DFT results

1. triclinic In2AlGaSe4 (#1), (010) biaxial strain, ε = -1.6%: GGA-PBEsol cell volume per atom 25.3 Å³/atom
2. cubic PdTaF6 (#225): GGA-PBEsol cell volume per atom 19.5 Å³/atom